crystal	symmetry	case	functional	remark	result	measured
BaSrAu	P2/m	-	r2SCAN meta-GGA	-	theoretical density 5.026 g/cm^3; average distance from each atom to its closest neighbor 3.175 Å; Ba–neighbour distance averaged over the 3 closest atoms 3.222 Å; Sr–neighbour distance averaged over the 3 closest atoms 3.165 Å	-
Pb2ScNbO6	P4/mmm	-	r2SCAN meta-GGA	-	theoretical density 8.008 g/cm^3; average distance from each atom to its closest neighbor 2.143 Å; unit-cell parameter a 4.058 Å; c-axis lattice parameter 8.164 Å; average Sc-site bond length (6 nearest neighbors) 2.062 Å	-
Ta3W6Ti2Nb	Immm	-	r2SCAN meta-GGA	-	theoretical density 15.37 g/cm^3; average distance from each atom to its closest neighbor 2.749 Å; unit-cell parameter a 4.578 Å; unit-cell edge length b 9.017 Å; c-axis lattice parameter 9.603 Å; average Ti-site bond length (8 nearest neighbors) 2.781 Å	-
Cs2Rb2AuIBr2	Cmmm	-	r2SCAN meta-GGA	-	theoretical density 3.989 g/cm^3; average distance from each atom to its closest neighbor 3.585 Å; unit-cell parameter a 10.29 Å; unit-cell edge length b 14.50 Å; c-axis lattice parameter 5.139 Å; Br–neighbour distance averaged over the 6 closest atoms 3.633 Å	-
Ti2Ge	I4/mmm	-	r2SCAN meta-GGA	-	theoretical density 5.766 g/cm^3; average distance from each atom to its closest neighbor 2.621 Å; unit-cell parameter a 3.676 Å; c-axis lattice parameter 14.35 Å; shortest distance between titanium and a neighbouring atom 2.600 Å	-
CsPS2	R-3m	-	HSE06 hybrid DFT	-	theoretical density 4.007 g/cm^3; average distance from each atom to its closest neighbor 2.733 Å; unit-cell parameter a 3.726 Å; c-axis lattice parameter 23.58 Å; average P-site bond length (6 nearest neighbors) 2.510 Å	-
In5NP3As	R3m	-	r2SCAN meta-GGA	-	theoretical density 5.199 g/cm^3; average distance from each atom to its closest neighbor 2.447 Å; unit-cell parameter a 4.082 Å; c-axis lattice parameter 50.20 Å; mean radius of the first coordination shell around the indium site 2.495 Å	-
RuCu	I41/amd	-	r2SCAN meta-GGA	-	theoretical density 10.87 g/cm^3; average distance from each atom to its closest neighbor 2.606 Å; unit-cell parameter a 3.702 Å; c-axis lattice parameter 7.339 Å; average Cu-site bond length (12 nearest neighbors) 2.610 Å	-
Sb	C2/m	-	r²SCAN+D3(BJ)	-	theoretical density 6.602 g/cm^3; average distance from each atom to its closest neighbor 2.908 Å; unit-cell parameter a 7.502 Å; unit-cell edge length b 4.300 Å; c-axis lattice parameter 4.545 Å; β (conventional cell) 123.3 °	Sb (grey, R-3m): density = 6.69 g/cm³
BaMgPt2Zn	I-4m2	-	r2SCAN meta-GGA	-	theoretical density 9.473 g/cm^3; average distance from each atom to its closest neighbor 2.787 Å; unit-cell parameter a 4.316 Å; c-axis lattice parameter 11.61 Å; average Zn-site bond length (4 nearest neighbors) 2.648 Å	-
La3Sb2S	P-3m1	-	r2SCAN meta-GGA	-	theoretical density 6.010 g/cm^3; average distance from each atom to its closest neighbor 3.143 Å; unit-cell parameter a 4.495 Å; c-axis lattice parameter 10.93 Å; average La-site bond length (6 nearest neighbors) 3.173 Å	-
CaLaZnSbO6	Cm	-	DFT (PBEsol)	-	theoretical density 6.202 g/cm^3; average distance from each atom to its closest neighbor 2.065 Å; unit-cell parameter a 9.719 Å; unit-cell edge length b 5.562 Å; c-axis lattice parameter 5.594 Å; β (conventional cell) 125.1 °	-
Fr2TlInCl6	Fm-3m	-	r2SCAN meta-GGA	-	theoretical density 4.703 g/cm^3; average distance from each atom to its closest neighbor 2.863 Å; unit-cell parameter a 11.14 Å; mean radius of the first coordination shell around the chlorine site 2.529 Å	-
Pb2HgSnTe4	P4mm	-	r2SCAN meta-GGA	-	theoretical density 7.922 g/cm^3; average distance from each atom to its closest neighbor 3.147 Å; unit-cell parameter a 4.511 Å; c-axis lattice parameter 12.81 Å; average Hg-site bond length (6 nearest neighbors) 3.177 Å	-
Zr3Ti3Si2P	P-62m	-	r2SCAN meta-GGA	-	theoretical density 5.421 g/cm^3; average distance from each atom to its closest neighbor 2.647 Å; unit-cell parameter a 6.962 Å; c-axis lattice parameter 3.680 Å; average Si-site bond length (9 nearest neighbors) 2.765 Å	-
Hg3PtSn8	Pm-3m	-	r2SCAN meta-GGA	-	theoretical density 8.788 g/cm^3; average distance from each atom to its closest neighbor 2.887 Å; unit-cell parameter a 6.910 Å; average Hg-site bond length (8 nearest neighbors) 3.049 Å	-
Hg2Cu3S5	R3m	-	r2SCAN meta-GGA	-	theoretical density 6.185 g/cm^3; average distance from each atom to its closest neighbor 2.293 Å; unit-cell parameter a 3.784 Å; c-axis lattice parameter 48.85 Å; average Cu-site bond length (4 nearest neighbors) 2.276 Å	-
Pt5Pd	Cmmm	-	r2SCAN meta-GGA	-	theoretical density 19.70 g/cm^3; average distance from each atom to its closest neighbor 2.768 Å; unit-cell parameter a 3.934 Å; unit-cell edge length b 11.80 Å; c-axis lattice parameter 3.930 Å; average Pd-site bond length (12 nearest neighbors) 2.777 Å	-
HfZrRuZn	I4/mmm	-	r2SCAN meta-GGA	-	theoretical density 10.29 g/cm^3; average distance from each atom to its closest neighbor 2.825 Å; unit-cell parameter a 4.600 Å; c-axis lattice parameter 13.30 Å; average Zr-site bond length (14 nearest neighbors) 3.026 Å	-
V6RuMo	P4/mmm	-	r2SCAN meta-GGA	-	theoretical density 7.762 g/cm^3; average distance from each atom to its closest neighbor 2.590 Å; unit-cell parameter a 4.229 Å; c-axis lattice parameter 6.013 Å; average Ru-site bond length (8 nearest neighbors) 2.586 Å	-
pyrite PtN2	-	[001] axis strained uniaxially by -1.5%	r2SCAN meta-GGA	-	theoretical density 13.38 g/cm^3; average distance from each atom to its closest neighbor 1.630 Å; minimum distance from N to its nearest neighbors 1.416 Å; maximum distance from N to its first-shell neighbors 1.416 Å; average Poisson strain 0.180 %	-
In3GaAs2P2	Pmm2	-	r2SCAN meta-GGA	-	theoretical density 5.078 g/cm^3; average distance from each atom to its closest neighbor 2.497 Å; unit-cell parameter a 4.165 Å; unit-cell edge length b 8.323 Å; c-axis lattice parameter 5.904 Å; average P-site bond length (4 nearest neighbors) 2.525 Å	-
CdHg4Zn3Se8	R3m	-	r2SCAN meta-GGA	-	theoretical density 6.750 g/cm^3; average distance from each atom to its closest neighbor 2.554 Å; unit-cell parameter a 4.214 Å; c-axis lattice parameter 83.64 Å; average Se-site bond length (4 nearest neighbors) 2.595 Å	-
Sc7AlN8	Cmmm	-	r2SCAN meta-GGA	-	theoretical density 4.271 g/cm^3; average distance from each atom to its closest neighbor 2.196 Å; unit-cell parameter a 6.295 Å; unit-cell edge length b 8.898 Å; c-axis lattice parameter 6.299 Å; average Al-site bond length (6 nearest neighbors) 2.169 Å	-
WTe2	R3m	-	r²SCAN+rVV10	-	theoretical density 9.381 g/cm^3; average distance from each atom to its closest neighbor 2.723 Å; unit-cell parameter a 3.543 Å; c-axis lattice parameter 21.45 Å; average Te-site bond length (3 nearest neighbors) 2.723 Å	WTe2 (orthorhombic, Pmn21): density = 9.51 g/cm³
MgV2S5O	Cm	-	r2SCAN meta-GGA	-	theoretical density 2.750 g/cm^3; average distance from each atom to its closest neighbor 2.127 Å; unit-cell parameter a 12.28 Å; unit-cell edge length b 3.704 Å; c-axis lattice parameter 8.298 Å; β (conventional cell) 104.5 °	-
LiYSSe	R3m	-	r2SCAN meta-GGA	-	theoretical density 3.964 g/cm^3; average distance from each atom to its closest neighbor 2.758 Å; unit-cell parameter a 3.981 Å; c-axis lattice parameter 18.94 Å; average Li-site bond length (6 nearest neighbors) 2.783 Å	-
Mg5HgO6	Amm2	-	r2SCAN meta-GGA	-	theoretical density 4.796 g/cm^3; average distance from each atom to its closest neighbor 2.015 Å; unit-cell parameter a 4.324 Å; unit-cell edge length b 3.535 Å; c-axis lattice parameter 18.94 Å; average Hg-site bond length (5 nearest neighbors) 2.249 Å	-
LaMnBiO6	P312	-	HSE06 hybrid DFT	not the ground state	theoretical density 6.700 g/cm^3; average distance from each atom to its closest neighbor 1.982 Å; unit-cell parameter a 5.238 Å; c-axis lattice parameter 5.203 Å; average Bi-site bond length (6 nearest neighbors) 2.080 Å	-
Cu2CdSnS2Te2	C2	-	r2SCAN meta-GGA	-	theoretical density 5.538 g/cm^3; average distance from each atom to its closest neighbor 2.432 Å; unit-cell parameter a 12.96 Å; unit-cell edge length b 5.898 Å; c-axis lattice parameter 5.920 Å; β (conventional cell) 116.1 °	-
CuTl2PSe2	I-4m2	-	r2SCAN meta-GGA	-	theoretical density 6.938 g/cm^3; average distance from each atom to its closest neighbor 2.519 Å; unit-cell parameter a 4.234 Å; c-axis lattice parameter 17.66 Å; average Tl-site bond length (4 nearest neighbors) 2.661 Å	-
Ca2Zn5O7	R3m	-	r2SCAN meta-GGA	-	theoretical density 4.643 g/cm^3; average distance from each atom to its closest neighbor 1.992 Å; unit-cell parameter a 3.340 Å; c-axis lattice parameter 57.63 Å; average Ca-site bond length (4 nearest neighbors) 2.170 Å	-